Within PBE, SnLi2N2 in P-3m1 is found to have a C33 of 180.5 GPa, a C44 of 87.10 GPa, a Poisson's ratio (Voigt–Reuss–Hill average) of 0.199, a longitudinal acoustic velocity (polycrystalline average) of 6.622 km/s, a polycrystalline transverse sound velocity of 4.060 km/s and a Debye temperature from elastic constants of 613.4 K.

diindium pentatelluride (In2Te5) in I4/m was studied in RPBE, where its C33 equals 33.04 GPa, its C44 equals 0.46 GPa, its Poisson's ratio (Voigt–Reuss–Hill average) equals 0.275, its longitudinal acoustic velocity (polycrystalline average) equals 1.555 km/s, its polycrystalline transverse sound velocity equals 0.867 km/s and its Debye temperature from elastic constants equals 82.99 K.

Within r2SCAN, wurtzite indium(III) phosphide is found to have a C33 of 136.5 GPa and a C44 of 28.56 GPa.

ordered Ga0.5Al0.5P in P3m1 was studied in PBEsol, where its C33 equals 180.8 GPa and its C44 equals 38.48 GPa.

Within r2SCAN, CuAu-ordered GaP0.5As0.5 in P-4m2 is found to have a C33 of 127.5 GPa, a C44 of 69.81 GPa, a Poisson's ratio (Voigt–Reuss–Hill average) of 0.224, a hardness (Vickers, empirical estimate) of 8.549 GPa, a longitudinal acoustic velocity (polycrystalline average) of 5.798 km/s and a polycrystalline transverse sound velocity of 3.457 km/s.

Within PBEsol, w-aluminium nitride is found to have a C33 of 355.5 GPa, a C44 of 111.7 GPa, a Poisson's ratio (Voigt–Reuss–Hill average) of 0.253, a hardness (Vickers, empirical estimate) of 18.08 GPa, a longitudinal acoustic velocity (polycrystalline average) of 10.55 km/s and a polycrystalline transverse sound velocity of 6.067 km/s. Experimentally, AlN (P63mc) has a C33 of 395 GPa (wurtzite), a C44 of 120 GPa (wurtzite, 300 K), a Poisson's ratio of 0.25 (hexagonal, ceramic), a Vickers hardness of 12 GPa (ceramic, hot-pressed), a longitudinal speed of sound of 10800 m/s and a transverse speed of sound of 6333 m/s (wurtzite).

Within r2SCAN+D3(BJ), indium(II) telluride (InTe) in P63/mmc is found to have a C33 of 33.73 GPa, a C44 of 7.69 GPa and a Poisson's ratio (Voigt–Reuss–Hill average) of 0.264.

Within PBE, YKS2 in R-3m is found to have a C33 of 72.07 GPa, a C44 of 24.85 GPa, a Poisson's ratio (Voigt–Reuss–Hill average) of 0.235, a longitudinal acoustic velocity (polycrystalline average) of 5.134 km/s, a polycrystalline transverse sound velocity of 3.022 km/s and a Debye temperature from elastic constants of 335.9 K.

ordered Hg0.25Zn0.75S in P3m1 was studied in PBE, where its C33 equals 125.8 GPa, its C44 equals 22.87 GPa, its Poisson's ratio (Voigt–Reuss–Hill average) equals 0.316, its longitudinal acoustic velocity (polycrystalline average) equals 4.420 km/s, its polycrystalline transverse sound velocity equals 2.292 km/s and its Debye temperature from elastic constants equals 273.6 K.

Sc2CuNaTe4 in P4/mmm was studied in PBE, where its C33 equals 113.6 GPa, its C44 equals 18.70 GPa, its Poisson's ratio (Voigt–Reuss–Hill average) equals 0.290, its longitudinal acoustic velocity (polycrystalline average) equals 3.961 km/s, its polycrystalline transverse sound velocity equals 2.154 km/s and its Debye temperature from elastic constants equals 241.9 K.

ZnMgGe2O6 in R3 (lattice parameters set to MgZnSn2O6 values) was studied in PBEsol, where its C33 equals 8.33 GPa and its C44 equals 27.14 GPa.

Within revPBE, WReO6 in P4/mmm is found to have a C33 of 622.7 GPa, a C44 of 65.45 GPa, a Poisson's ratio (Voigt–Reuss–Hill average) of 0.278, a longitudinal acoustic velocity (polycrystalline average) of 7.649 km/s, a polycrystalline transverse sound velocity of 4.243 km/s and a Debye temperature from elastic constants of 586.0 K.